At the HSE06+D3(BJ) level, an As atom occupying a Se lattice site (As_Se) (site 1 of 3) in orthorhombic ordered WS0.5Se1.5 in Pmm2 (1 out of 12) shows a calculated highest occupied to lowest unoccupied eigenvalue gap of 0.000 eV.
According to PBEsol, an I atom occupying a Te lattice site (I_Te) in chalcopyrite InAgTe2 (1 out of 16) has a calculated highest occupied to lowest unoccupied eigenvalue gap of 0.000 eV.
According to DD-r²SCANH, a neutral H vacancy in CuH3NCl in I213 (48-atom cell) has a calculated highest occupied to lowest unoccupied eigenvalue gap of 3.185 eV, a total magnetization of the cell of 1 μ_B and a largest single-site spin moment (m_max) of 0.685 μ_B.
According to DD-r²SCANH, Pb substituting for Al in Sr3Al2As4 in C2/c (1 in 8) has a calculated highest occupied to lowest unoccupied eigenvalue gap of 0.630 eV, a total magnetization of the cell of 1 μ_B and a largest single-site spin moment (m_max) of 0.113 μ_B.